DFT results

| compound | space group | system | functional | remark | relaxation volume in charge state 0 [Å^3] |
|---|---|---|---|---|---|
| rutile GeO2 | P42/mnm | Ta on Ge's site, in its lowest form at each charge | DD-r2SCAN | not checked against measurements | 8.3 |